{"formula": "monoclinic NdCo2B2", "sg": "P2_1/c, monoclinic", "xc": "r²SCAN", "net moment without 4f moments [μB per formula unit]": 0.00}